1. rubidium potassium palladium selenide RbKPdSe2 (Imm2): r2SCAN+rVV10 shifted to the HSE06 gap computed onset above band gap 0.72 eV, onset of direct absorption at 10 per μm 2.75 eV, direct absorption at 589 nm 0.00 per μm, efficiency of an ideal solar cell 0.5 μm thick by direct absorption 8.4 %
2. Tl2TeF (C2/m): r2SCAN+rVV10 shifted to the HSE06 gap computed onset above band gap 0.39 eV, onset of direct absorption at 10 per μm 2.01 eV, direct absorption at 589 nm 11 per μm, efficiency of an ideal solar cell 0.5 μm thick by direct absorption 19.1 %
3. CsLiMgPo2 (I-4m2): r2SCAN+rVV10 shifted to the HSE06 gap computed onset above band gap 0.08 eV, onset of direct absorption at 10 per μm 3.35 eV, direct absorption at 589 nm 0.00 per μm, efficiency of an ideal solar cell 0.5 μm thick by direct absorption 14.5 %
4. magnesium indium telluride (I-4): r2SCAN shifted to the HSE06 gap+SOC computed onset above band gap 0.08 eV, onset of direct absorption at 10 per μm 2.46 eV, direct absorption at 589 nm 2.8 per μm, efficiency of an ideal solar cell 0.5 μm thick by direct absorption 25.3 %